First-principles data

N(CH3)3(ads) → CH3N(CH2)CH3(ads) + H(ads) on the Ru(0001) surface by RPBE//rev-vdW-DF2 (remark: not checked against measurements) → reaction energy for separately adsorbed reactants and products -0.15 eV